Calculated properties

B4 zinc oxide by DFT (PBEsol) -> lattice constant a 3.238 Å, lattice constant c 5.225 Å, density 5.698 g/cm³, mean distance to the nearest neighbour 1.973 Å, shortest distance between two atoms 1.973 Å [experiment: a = 3.25, c = 5.21 Å, density 5.61 g/cm³ (zincite)]
germanium-IV, (110) surface, H-terminated 7.3 Å slab by DFT-LDA -> electron affinity 4.00 eV
HfSSe (P3m1), sheet, 4 layers by DFT (PBEsol) -> electron affinity 5.18 eV
MoW2S3Se3, Br dopant on a S site (Br_S) (site 2 of 3) in a sheet, sublattice concentration 1/9 by r2SCAN meta-GGA -> ionization potential 4.30 eV
ordered Mg0.375Zn0.625O (Cm) by r2SCAN meta-GGA -> lattice constant a 10.32 Å, lattice constant b 6.503 Å, lattice constant c 5.631 Å
ordered MoS1.5Se0.5 (P3m1), neutral native Mo interstitial (Mo_i), 24-atom simulation cell, with respect to the elemental phases by MACE-MPA-0 (machine-learned potential) (remark: doubtful: it includes the strain energy of another functional's geometry) -> formation energy 1.67 eV
GeCSi6 (Cm) by DFT-LDA -> density of states within about 0.4 eV of the Fermi level 0.103 states/eV per atom, energy of mixing from GeSi3 and CSi3 in the Cm structure 126.8 meV/atom
NbTaC (P3m1), Cr dopant on a Nb site (Cr_Nb), sublattice concentration 1/9 by DFT (PBEsol) -> density of states within about 0.4 eV of the Fermi level 0.409 states/eV per atom
fcc palladium, (001) surface, 5.8-Å-thick slab by DFT (PBEsol) -> density of states within about 0.2 eV of the Fermi level 2.238 states/eV per atom
BiSbSTe2 (R3m), 2D sheet, 2 ML by HSE03 (remark: doubtful) -> electron affinity 5.47 eV
anti-NiAs-type niobium nitride, (10-10) surface, 5.2-Å-thick slab by DFT (PBE) -> work function 3.55 eV [experiment: NbN (phase not stated): work function 3.92 eV]
Al2Nb3HfC2 (P3m1) by BLYP -> density of states within about 0.4 eV of the Fermi level 0.369 states/eV per atom
Lu2TaNbO8 (P2), neutral Ta-on-Lu antisite (site 1 of 2), 24-atom cell, from the pure elements by MACE-MPA-0+D3(BJ) (machine-learned potential) -> formation energy 4.62 eV
ordered Ge0.5Si0.5O2 (Cc), neutral Ge vacancy (V_Ge) (site 1 of 2), cell size N_atoms = 24 by DFT (PBE) -> mean outward shift of the defect site's first shell of neighbours -0.266 Å, largest shift of a host atom 0.576 Å
Ga5InN6 (Cm) by PET-MAD-S 1.6 (machine-learned potential) -> bulk modulus 180 GPa
Ru2N (R-3m), (11-20) surface, 5.5-Å-thick slab by r2SCAN meta-GGA (remark: doubtful: it includes the strain energy of another functional's geometry) -> surface energy 1.04 J/m²
ordered Cd0.5Zn0.5O (R3m), neutral Zn vacancy (V_Zn), cell size N_atoms = 28 by DFT (PBEsol) (remark: doubtful: the moment doesn't fit the electron count, so bands are partly filled on this k-mesh) -> net spin moment of the cell 1.756 μB, largest spin moment on one atom 0.208 μB
In3Sc2YN6 (C2/m) by SevenNet-l3i5+D3(BJ) (machine-learned potential) -> formation energy -0.94 eV per atom
ordered Mg0.5Zn0.5O (I4_1/amd), neutral Mg vacancy (V_Mg), cell size N_atoms = 32 by r2SCAN meta-GGA -> mean outward shift of the defect site's first shell of neighbours 0.143 Å, largest shift of a host atom 0.213 Å
ordered In0.25Ga0.75Se, Ge dopant on an In site (Ge_In) in a sheet, sublattice concentration 1/4 by PBEsol+D3 -> work function 3.97 eV
BiSbTe3, sheet by PBEsol+D3(BJ) -> electron affinity 4.33 eV
Ni2SeTe (P4mm), sheet, 2 layers by PBE+D3(BJ) -> cleavage energy 0.93 J/m²
γ-germanium nitride by PBE0@PBE -> computed widest gap near the Fermi level 4.052 eV, computed gap between filled and empty levels 4.052 eV
ordered AlAs0.75P0.25 (P-43m) by DFT-LDA (remark: doubtful: it includes the strain energy of another functional's geometry) -> formation energy -0.49 eV per atom